Computed values

crystal	space group	system	functional	remark	result
amorphous In-Ga oxide (In:Ga = 1:2)	-	Ga atom (bonded to 5 O; 3.81 Å from the defect) at an O vacancy (charge +2; the missing O was bonded to 3 Ga; nearest metals Ga at 1.8 Å, Ga at 2.1 Å, Ga at 2.8 Å, In at 3.1 Å and Ga at 3.5 Å)	HSE06 on r2SCAN geometries	such values missed their lab check; a learned potential made the glass	⁷¹Ga quadrupole coupling C_Q (eQV_zz/h) -10.4 MHz
AlH(N(CH3)2)2(ads) on RuAl(110) with Al/Ru surface termination	-	-	detailed balance with unit sticking on r2SCAN+rVV10//rev-vdW-DF2	the same calculation in rev-vdW-DF2 missed its lab check on binding energies; the slab's lower magnetic state isn't used	common logarithm of the desorption rate coefficient k_des in s⁻¹ at 200 °C -22.3; common logarithm of the desorption rate coefficient k_des in s⁻¹ at 300 °C -15.0; common logarithm of the desorption rate coefficient k_des in s⁻¹ at 400 °C -9.9
cubic Y2O3	Ia-3	S migration by the vacancy mechanism, path: the lowest for long-range travel, on O's site, paired with a vacancy of O, charge +2	HSE06	a rival form or path lies close; not checked against measurements	migration volume (positive if pressure raises the barrier) 3.0 Å^3; minimum ∂Em/∂ε_biax over orientations, (001) plane, tensile strain positive -109 meV/%; dE_m/dε for in-plane biaxial strain, (001) plane (ε > 0 in tension, max. over orientations) 63 meV/%; min. dE_m/dε over orientations (uniaxial stress ∥ [110], tensile ε > 0) -108 meV/%; maximum strain derivative of the migration barrier over orientations, uniaxial stress along [110] (tensile strain positive) 106 meV/%
a 4-atom Mo cluster on bare monoclinic WO3(001)	-	lowest form found, unreacted with the surface	PBEsol	the same calculation in r2SCAN+rVV10 missed its lab check; an atom lies within the surface	ΔE per atom relative to bulk metal 1.59 eV; Eb/n relative to isolated gas-phase atoms (positive = bound) 5.52 eV; splitting energy into 2-atom + 2-atom adsorbed clusters 0.66 eV
reactant complex of the gas-phase ligand exchange MoHCp(CO)3 + AlCl3 → MoCpCl(CO)3 + AlHCl2	-	total electron spin 0	PW6B95-D3(BJ)//ωB97X-D3(BJ)	not checked against measurements	enthalpy relative to the separated reactants at 298 K -76.2 kJ mol⁻¹
c-In2O3	-	(Ga_{In} + Vac_{In}) complex, In sites: CN = 6 to O, d_avg = 2.19 Å, and CN = 6 to O, d_avg = 2.19 Å, M = 1 μB (q = -2), 0 μB (q = -3), metastable at q = -3	HISS + one-dimensional multiphonon theory with HSE06 coupling	one charge is never the lowest (negative U); the host also self-traps holes; from an extrapolated curve; other routes probably dominate; such values missed their lab check badly, and real capture can be far faster	σp (direct multiphonon, 300 K, q = -3) 1.2e-16 cm²
CH3CH2O adsorbed on Ru(0001) precovered with 2.9 CH2CHCH2 per nm²	-	1.02 nm² cell	r2SCAN+rVV10//rev-vdW-DF2	the same calculation in rev-vdW-DF2 missed its lab check on clean surfaces	energy of formation from CH4(g), H2O(g) and H2(g) 0.94 eV; adsorption energy relative to that on the clean surface (positive = destabilized) 0.22 eV
fluorinated monoclinic HfO2(-111), with 18.3 F per nm²	-	O atom (bonded to C and Si, and to Hf of the surface) of intact adsorbed SiMe3(OMe), coverage 0.76 per nm²	r2SCAN ΔSCF on r2SCAN+rVV10 geometries	not checked against measurements; the surface is metastable, as it has a lower form; a bond of the surface opens	core-level O 1s binding-energy shift (relative to O bonded to C and Si in gaseous SiMe3(OMe)) 2.57 eV; initial-state part of the O 1s shift (relative to O bonded to C and Si in gaseous SiMe3(OMe)) 4.09 eV; final-state (screening) part of the O 1s shift (relative to O bonded to C and Si in gaseous SiMe3(OMe)) -1.52 eV